{"compound": "Nb₅In", "space_group": "P4/mmm", "method": "DFT-r2SCAN", "remark": "metallic, and in good metals electrons carry most of the heat", "electronic thermal conductivity by Wiedemann Franz at 300 K [W/(m K)]": 25, "bulk over shear modulus": 3.38, "longitudinal sound speed [km/s]": 5.07, "transverse sound speed [km/s]": 2.34, "mean sound speed [km/s]": 2.63, "Debye temperature [K]": 296, "minimum lattice thermal conductivity [W/(m K)]": 0.77}
{"compound": "HgO2", "space_group": "C2/m", "method": "r2SCAN+rVV10", "mean Bader charge (Hg) [e]": 1.04, "mean Bader charge (O) [e]": -0.52}